DFT results

| Compound | Space group | System | Theory | Calculated E$_{gap}$ [eV] |
|---|---|---|---|---|
| VMoRu | P4/nmm | (100) surface, 6.0 Å film | BEEF-vdW | 0.0 |